Simulation summary

HSE06-D3(BJ) gives the band of the N-H stretch of hydrogen-bonded NH bonded to two Si (one mode per cell) at the reacting site after the step N-H* + SiMe3(NMe2) → N-SiMe3* + HNMe2 on (10-10) surface of β-Si3N4 bearing 4.5 NH2 and 4.5 NH per square nanometer (1.3 nm² supercell) (remark: such values missed their lab check in r2SCAN+rVV10; the product may have lower forms) a harm. freq. of 3405 1/cm.